harmonic transition-state theory on RPBE//rev-vdW-DF2 predicts that the reaction PhEt* + O* → cyclo[C(CHCH3)CHCHCHCHCH]* + OH* on Ru(0001) (PhEt: ethylbenzene) (remark: a lower path, on which other bonds change too, may exist) has a log10 of the forward rate coefficient in s⁻¹ per surface site at 200 °C, for unit coverages of the reactants of -1.4, a log10 of the forward rate coefficient in s⁻¹ per surface site at 300 °C, for unit coverages of the reactants of 1.1, a log10 of the forward rate coefficient in s⁻¹ per surface site at 400 °C, for unit coverages of the reactants of 2.8 and a common logarithm of the rate constant of the back reaction in s⁻¹ per site, at 300 °C and unit coverages of 4.5.